Co3Ag (Imm2) by EAM (force field) -> bulk modulus 151 GPa
Sc5AlN6 (P31m) by SevenNet-l3i5 (machine-learned potential) -> bulk modulus 142 GPa
SiGe (P6_3/mmc), constrained to the SiSn lattice by GGA-PBEsol -> bulk modulus 25 GPa
InGaAlAs3 (Cm), Cm ordering, 57% unlike pairs by PET-OMAD-S (machine-learned potential) -> bulk modulus 60 GPa
Pt (platinum) by DFT-LDA -> bulk modulus 303 GPa; vs experimental value: bulk modulus = 278.3 GPa (300 K)
Mg3ZnSe4 (C2/m) by GGA-PBEsol -> bulk modulus 69 GPa
AlWMo (I4mm) by PET-OMat-S (machine-learned potential) -> bulk modulus 190 GPa
Co9Pt2Pd (P4/mmm) by SevenNet-l3i5 (machine-learned potential) -> bulk modulus 193 GPa